| Crystal | Functional | Remark | Result |
|---|---|---|---|
| diffusion of Pd along the (10-11)[1-210] symmetric tilt GB in hcp Ru | PBEsol | the same calculation in r2SCAN missed its lab check | energy penalty for substitutional occupancy by Pd relative to its most stable state there 0.00 eV; relative energy of the substitutional Pd–vacancy pair on Ru sites, referenced to the most stable Pd state there 1.84 eV |
| Pd diffusion along the Σ5 (310)[001] symmetric tilt grain boundary in fcc Rh | r2SCAN | this method missed its lab check | energy penalty for substitutional occupancy by Pd relative to its most stable state there 0.00 eV; relative energy of the substitutional Pd–vacancy pair on Rh sites, referenced to the most stable Pd state there 1.29 eV; energy of interstitial or interstitialcy Pd above the most favourable Pd configuration there 1.09 eV |